CsSbO3(001) slab (C2/m) by r²SCAN → surface energy per unit area 0.3 J/m²
Rb5PdO2Te(101) slab (P4/mmm) by r²SCAN+rVV10 → surface energy per unit area 0.3 J/m²
TiSn4S6(20-1) slab (Cc) by r²SCAN+rVV10 (remark: perhaps lowered by a distortion) → surface energy per unit area 0.3 J/m²
Cd3Zn5Br16 (C2), (121) surface by r²SCAN → surface energy per unit area 0.2 J/m²
BaBe8As2P4(107) slab (I-4m2) by r²SCAN+rVV10 → surface energy per unit area 0.7 J/m²
DyPtIn(11-21) slab (P-62m) by r²SCAN → surface energy per unit area 1.2 J/m²
Sc4SiB4S(10-14) slab (P-6m2) by r²SCAN → surface energy per unit area 1.6 J/m²
anti-rutile dititanium nitride(110) slab by r²SCAN → surface energy per unit area 2.5 J/m²
Li2In3Sn3(001) slab (I-4m2) by r²SCAN → surface energy per unit area 0.6 J/m²
WRuB4(10-11) slab (P-6m2) by r²SCAN → surface energy per unit area 3.0 J/m²
osmium tetraboride(001) slab (P4_2/nmc) by r²SCAN → surface energy per unit area 2.3 J/m²
Au3Hg(111) slab (Pm-3m) by PBEsol → surface energy per unit area 0.8 J/m²